First-principles data

Calculations on TiCoPtGa in F-43m with DFT-r2SCAN yield a V/N of 14.0 Å³/atom.
With DFT-r2SCAN, we obtain for Nb20Co3Pt6Al in Pm a V/N of 16.5 Å³/atom.
Calculations on Fe2B3 in P63/mmc with DFT-r2SCAN yield a V/N of 7.7 Å³/atom.
With r2SCAN+rVV10, we obtain for ZnGaSbTe in Pmn21 (no spin) a V/N of 28.3 Å³/atom.
Calculations on PbHg2Sc3Hf3N5 in P3m1 with DFT-PBEsol yield a V/N of 14.8 Å³/atom.
With DFT-PBEsol, we obtain for Pb3Ti4O12 in R-3 a V/N of 13.6 Å³/atom.
With DFT-r2SCAN, we obtain for NiPd3AuCdAl3 in Amm2 a V/N of 14.7 Å³/atom.
With DFT-r2SCAN, we obtain for Mg5Ag in P-6m2 a V/N of 21.1 Å³/atom.
With r2SCAN+rVV10, we obtain for CuCo4Pd2Te12 in Cm a V/N of 22.3 Å³/atom.
Calculations on Ca7Mn8SbTe8O48 in P1 with r2SCAN+U yield a V/N of 12.5 Å³/atom.
With DFT-r2SCAN, we obtain for TlLaO3 in P63cm a V/N of 16.6 Å³/atom.
With rev-vdW-DF2, we obtain for rhenium ditelluride in P-1 a V/N of 25.9 Å³/atom.